Si, B–Zn complex (B$_{Si}$–Zn$_{Si}$), charge 0, spin 1/2, about Cs symmetry, nucleus: Si with 4 Si at 2.35 to 2.37 Å, 2.35 Å from the atom with the most spin, mean of 2 alike | PBEsol on HSE06 geometries (remark: the ground state is unsure; probably depends on the cell's size) | Voronoi spin population of the atom: 0.029 electrons